Computed values

compound  space group  method  result  measured
orthorhombic GaTeCl  Pnnm  r2SCAN+rVV10  D_calc 4.49 g/cm^3; energy relative to competing phases -53 meV/atom; cohesive energy Ec 3.16 eV/atom  GaTeCl (phase not stated): density = 4.17 g/cm³
tetragonal MgCu5Al2  P4/mmm  DFT-PBE  D_calc 6.13 g/cm^3; energy relative to competing phases 40 meV/atom; cohesive energy Ec 3.41 eV/atom; N(EF) 0.25 per eV per atom  -
KBaCo2O6  Pmc21  DFT-r2SCAN  D_calc 4.30 g/cm^3; energy relative to competing phases 157 meV/atom; cohesive energy Ec 4.45 eV/atom  -
hexagonal Li2Cr3Ni9P7  P-6  DFT-PBEsol  D_calc 6.31 g/cm^3; N(EF) 0.64 per eV per atom  -
orthorhombic YSc3O5  Cmcm  DFT-PBE  D_calc 4.70 g/cm^3; cohesive energy Ec 6.79 eV/atom; N(EF) 0.39 per eV per atom  -
cubic UNiSn  F-43m  DFT-r2SCAN  D_calc 10.50 g/cm^3; energy relative to competing phases -29 meV/atom; cohesive energy Ec 4.83 eV/atom; N(EF) 0.17 per eV per atom  -
trigonal LaH2I  P-3m1  r2SCAN+rVV10  D_calc 5.35 g/cm^3; energy relative to competing phases -7 meV/atom; cohesive energy Ec 3.71 eV/atom  -
orthorhombic LiBe5H11  C222_1  DFT-PBEsol  D_calc 0.79 g/cm^3  -
TiSi2  P6422  DFT-PBE  D_calc 4.06 g/cm^3; energy relative to competing phases 21 meV/atom; cohesive energy Ec 5.34 eV/atom; N(EF) 0.43 per eV per atom  TiSi2 (Fddd): density = 4.043 g/cm³
tetragonal RbCuZnS2  I-4m2  DFT-r2SCAN  D_calc 4.40 g/cm^3; energy relative to competing phases 24 meV/atom; cohesive energy Ec 3.32 eV/atom  RbCuZnS2 (tetragonal, I4/mmm): density = 4.34 g/cm³ (X-ray density)
trigonal MgGe(BO3)2  P-31c  DFT-r2SCAN  D_calc 4.06 g/cm^3; cohesive energy Ec 5.96 eV/atom  -
UMnB4  Cmmm  DFT-r2SCAN  D_calc 9.61 g/cm^3; energy relative to competing phases 10 meV/atom; cohesive energy Ec 6.13 eV/atom; N(EF) 0.43 per eV per atom  -